First-principles data

clean Si(001)-2×1, band of the scissor of PH2 bonded to Si (one mode per cell) at the reacting site after the step PH3(g) → PH2* + H* (at the two atoms of one dimer (bare Si and bare Ge)), 2.4 nm² cell | PBEsol (remark: the product may have lower forms) | harm. freq. 1023 1/cm
α-cristobalite SiO2(101) with 4.9 single silanols per nm², band of the Si-O stretch of OH bonded to Si (mixed with the bend of OH bonded to Si; motion of the slab's own bonds; the lower in wavenumber of 2 such; one mode per cell) at the reacting site after the step O-H* + MoOCl4 → O-MoOCl3* + HCl, 1.6 nm² cell | PBEsol (remark: such values missed their lab check in r2SCAN+rVV10; the product may have lower forms; less sure, as it couples to atoms that were held) | harm. freq. 843 1/cm
corundum (Al2O3), N-H pair (N_O–H_i), charge +1, C1 symmetry, local vibrational mode: the 2nd highest of 2, a bend or wag of H across its bond to N | RPBE at r2SCAN's lattice | harm. freq. 1151 1/cm
(0001) face of beta-Si3N4 carrying 6.0 NH2 sites and 6.0 NH sites per nm², band of the umbrella of CH3 bonded to N (mixed with the antisymmetric deformation of CH3 bonded to N; 4 modes per cell) at the reacting site after the step N-H* + SiMe2(NMe2)2 → N-SiMe(NMe2)2* + CH4, lateral cell size 1.5 nm² | r2SCAN+rVV10 (remark: such values missed their lab check in r2SCAN+rVV10; the product may have lower forms) | harmonic vibrational frequency (intensity-weighted average) 1456 1/cm | harmonic wavenumber after deuteration (H → D) 1104 1/cm
monoclinic HfO2 (space group P21/c), Si on Hf's site next to Ta on Hf's site, charge +1, C1 symmetry, local vibrational mode: the highest of 2, mainly a stretch of O-Si | r²SCAN (remark: its lab check passed, but had no case like this) | harm. freq. 947 1/cm | ω_harm (defect ²⁸Si → ³⁰Si) 942 1/cm | harmonic vibrational frequency with ¹⁸O substituted for ¹⁶O at an O site 1.64 Å from the defect Si atom 909 1/cm